surface step CHC(O)CHCO* + O* → CC(O)CHCO* + OH* on the (100) face of rhodium | rev-vdW-DF2 (remark: not checked against measurements) | surface reaction energy ΔE, each adsorbate in its own cell: 0.01 eV
decomposition of adsorbed Ru(cyclo[C(CH2CH2)CHCHCHCH]) to an adsorbed ruthenium atom and adsorbed cyclo[C(CH2CH2)CHCHCHCH] on the RuAl(110) surface terminated by both aluminum and ruthenium | r2SCAN+rVV10//rev-vdW-DF2 (remark: this method puts whole depositions too far uphill; the slab's lower magnetic state isn't used) | surface reaction energy ΔE, each adsorbate in its own cell: 0.75 eV
the reaction AlH(CH3)2* → Al(CH3)2* + H* on Al/Sc-terminated Al3Sc(111) precovered with 3.0 (Cp) per nm², 2.03 nm² cell | RPBE//rev-vdW-DF2 (remark: this method puts whole depositions too far uphill; the surface itself rearranges; may include a further rebuilding of the surface) | surface reaction energy ΔE, each adsorbate in its own cell: -0.14 eV
the reaction N2O* → NO* + N* on Mo(110) precovered with 4.5 N(CH3)2 per nm², 1.12 nm² cell | r2SCAN+rVV10//rev-vdW-DF2 (remark: not checked against measurements; an adsorbed state may be short-lived; it may split as it lands; the layer rearranges into a higher form than its reference, and a lower one may exist) | surface reaction energy ΔE, each adsorbate in its own cell: -2.50 eV
loss of one H atom from adsorbed CH2CHCH2 to the surface, forming CH2CHCH* and H*, on Al-terminated Ni2Al3(10-11) | RPBE//rev-vdW-DF2 (remark: not checked against measurements) | surface reaction energy ΔE, each adsorbate in its own cell: 0.14 eV
reaction HI* → H* + I* on Si-terminated NbSi2(10-12) precovered with 9.8 Si per nm², lateral cell area: 1.53 nm² | RPBE//rev-vdW-DF2 (remark: not checked against measurements; an adsorbed state may be short-lived) | surface reaction energy ΔE, each adsorbate in its own cell: -1.47 eV
adsorbate-free GaAs(110), etch step (*As)2(*AsH)GaBr → the surface without it + GaBr(g) (GaBr leaving; once the site has reacted with 1 HBr), 1.35 nm² slab model | HSE06-D3(BJ)//r2SCAN+rVV10 (remark: not checked against measurements; it's only for a move to another site) | energy change to the adsorbed products prior to desorption: 1.84 eV
the reaction NiCp(NO)* → Ni(cyclo[CCHCHCHCH])(NO)* + H* on Al-terminated NiAl(100) | RPBE//rev-vdW-DF2 (remark: this method puts whole depositions too far uphill; an adsorbate's ring lies on the surface, and has nearly left its metal) | surface reaction energy ΔE, each adsorbate in its own cell: -0.30 eV
the reaction Si3H8* → SiH3SiH2* + SiH3* on Ni/Si-terminated NiSi(111) precovered with 1.9 (Cp) per nm², 1.54 nm² cell | optB88-vdW//rev-vdW-DF2 (remark: not checked against measurements) | surface reaction energy ΔE, each adsorbate in its own cell: -1.54 eV
GaF3(01-12) at its fivefold site, ligand transfer F* + SOCl2 → Cl* + SOFCl, which hands Cl to a top Ga atom (originally bonded to 5 F), 2.01 nm² cell | rev-vdW-DF2//r2SCAN+rVV10 (remark: not checked against measurements; the ligand ends on another atom) | reaction energy from the most strongly bound state found to the separated products: 1.01 eV
H-covered GaN(0001)-2×2 with N adatoms, reaction NH2(g) + H* → NH3(g) (abstraction by a radical) at a surface N adatom, 1.05 nm² cell | HSE06-D3(BJ)//r2SCAN+rVV10 (remark: not checked against measurements) | E(separated products) − E(separated reactants): 0.10 eV
(10-10) surface of AlN with one OH bonded to each outermost aluminum atom and one H to each outermost nitrogen atom, etch step *Al + *NH2 + HBr(g) → *Al-Br + NH3(g) (HBr turning NH2 into NH3; once the site has reacted with 1 HBr), 0.93 nm² slab model | rev-vdW-DF2//r2SCAN+rVV10 (remark: not checked against measurements; the surface is metastable, as it has a lower form) | net energy change from isolated reactants to isolated products: 0.30 eV
reaction (Cp)* → cyclo[CCHCHCHCH]* + H* on Al-terminated D023-ZrAl3(110) | r2SCAN+rVV10//rev-vdW-DF2 (remark: not checked against measurements) | surface reaction energy ΔE, each adsorbate in its own cell: 0.30 eV
H-Ge(111) surface with each top Ge atom singly terminated, etch step (*Ge)GeH2F → *GeF + GeH2(g) (GeH2 leaving), 1.25 nm² slab model | rev-vdW-DF2//r2SCAN+rVV10 (remark: r2SCAN+rVV10 missed its lab check on desorption) | reaction energy to separated products: 2.17 eV
hydroxylated monoclinic HfO2(-111) surface with terminal and bridging OH densities of 2.3 and 2.3 nm⁻², respectively, reaction O-Hf(C5H5)(NMe2)2* + O → O-HfO(C5H5)(NMe2)* + NMe2 (ligand's substitution by a radical; following O-H* + HfCp(NMe2)3 → O-Hf(C5H5)(NMe2)2* + HNMe2; the grafted Hf is bonded to two O of the surface), lateral cell area of 1.31 nm² | rev-vdW-DF2//r2SCAN+rVV10 (remark: not checked against measurements; other bonds change too) | E(separated products) − E(separated reactants): -2.86 eV
bond scission step CH2CH* → C2H2* + H* on the Al/Rh-terminated (110) facet of RhAl decorated with Al adatoms at 15.8 nm⁻², lateral cell area: 1.01 nm² | optB88-vdW//rev-vdW-DF2 (remark: not checked against measurements; the surface itself rearranges) | surface reaction energy ΔE, each adsorbate in its own cell: 0.17 eV